Calculated properties

Calculations on CoAuCu4Sn6 (P-3m1, no. 164) with MACE-MPA-0 (machine-learned potential) yield a single-crystal elastic constant C44 of 33.62 GPa, a VRH Poisson's ratio of 0.344, a polycrystalline longitudinal sound velocity of 3.619 km/s, a polycrystalline transverse sound velocity of 1.764 km/s and a Debye temperature Θ_D from the average sound velocity of 218.6 K.
With MACE-MPA-0 (machine-learned potential), we obtain for Ti5MoRu4 (P4/mmm) a single-crystal elastic constant C44 of 67.68 GPa, a VRH Poisson's ratio of 0.314, a polycrystalline longitudinal sound velocity of 6.289 km/s, a polycrystalline transverse sound velocity of 3.278 km/s and a Debye temperature Θ_D from the average sound velocity of 444.6 K.
With DFT-PBEsol, we obtain for Ba2RhPdGa (P4/nmm) a single-crystal elastic constant C44 of 8.33 GPa, a VRH Poisson's ratio of 0.306, a polycrystalline longitudinal sound velocity of 2.956 km/s, a polycrystalline transverse sound velocity of 1.561 km/s and a Debye temperature Θ_D from the average sound velocity of 170.1 K.
Calculations on K2AuBr4 (P4/mmm, no. 123) with PET-OMAD-S (machine-learned potential) yield a single-crystal elastic constant C44 of 6.72 GPa, a VRH Poisson's ratio of 0.239, a polycrystalline longitudinal sound velocity of 2.326 km/s, a polycrystalline transverse sound velocity of 1.363 km/s and a Debye temperature Θ_D from the average sound velocity of 140.4 K.
With DFT-PBEsol, we obtain for Hg4ZnS5 (I-4m2, no. 119) a single-crystal elastic constant C44 of 26.88 GPa, a VRH Poisson's ratio of 0.372, a polycrystalline longitudinal sound velocity of 3.528 km/s, a polycrystalline transverse sound velocity of 1.595 km/s and a Debye temperature Θ_D from the average sound velocity of 185.4 K.
Calculations on Ti3Pd4Sb4 (I-42m) with PET-MAD-S 1.6 (machine-learned potential) yield a single-crystal elastic constant C44 of 46.30 GPa, a frequency of the highest optical mode at Γ in the computed cell of 232.1 cm-1, a VRH Poisson's ratio of 0.354, a polycrystalline longitudinal sound velocity of 4.453 km/s, a polycrystalline transverse sound velocity of 2.116 km/s and a Debye temperature Θ_D from the average sound velocity of 255.7 K.
With PET-OMat-S (machine-learned potential), we obtain for PtAgCu2 (R-3m, no. 166) a single-crystal elastic constant C44 of 37.43 GPa, a VRH Poisson's ratio of 0.352, a polycrystalline longitudinal sound velocity of 4.131 km/s, a polycrystalline transverse sound velocity of 1.972 km/s and a Debye temperature Θ_D from the average sound velocity of 271.5 K.
Calculations on ilmenite-type zinc metagermanate with SevenNet-0 (machine-learned potential) yield a single-crystal elastic constant C44 of 13.22 GPa, a VRH Poisson's ratio of 0.397, a polycrystalline longitudinal sound velocity of 5.937 km/s, a polycrystalline transverse sound velocity of 2.451 km/s and a Debye temperature Θ_D from the average sound velocity of 378.9 K.
With PET-OMAD-S (machine-learned potential), we obtain for Pt2Zn4AlSi (P-6m2, no. 187) a single-crystal elastic constant C44 of 30.38 GPa, a VRH Poisson's ratio of 0.343, a polycrystalline longitudinal sound velocity of 4.474 km/s, a polycrystalline transverse sound velocity of 2.187 km/s and a Debye temperature Θ_D from the average sound velocity of 296.0 K.
With PET-OMat-S (machine-learned potential), we obtain for V2CrCo (P4/mmm, no. 123) a single-crystal elastic constant C44 of 58.82 GPa, a VRH Poisson's ratio of 0.345, a polycrystalline longitudinal sound velocity of 6.358 km/s, a polycrystalline transverse sound velocity of 3.093 km/s and a Debye temperature Θ_D from the average sound velocity of 450.3 K.
Calculations on La3AuZn2 (P4/mmm, no. 123) with PET-OMAD-S (machine-learned potential) (remark: doubtful: it relaxed to a cell whose proportions differ from the given one's by over 8%) yield a single-crystal elastic constant C44 of 21.76 GPa, a VRH Poisson's ratio of 0.385, a polycrystalline longitudinal sound velocity of 2.975 km/s, a polycrystalline transverse sound velocity of 1.286 km/s and a Debye temperature Θ_D from the average sound velocity of 147.7 K.
With MACE-MPA-0 (machine-learned potential), we obtain for Fe5Co4Pd (P4/m) a single-crystal elastic constant C44 of 131.9 GPa, a VRH Poisson's ratio of 0.310, a polycrystalline longitudinal sound velocity of 6.055 km/s, a polycrystalline transverse sound velocity of 3.178 km/s and a Debye temperature Θ_D from the average sound velocity of 460.3 K.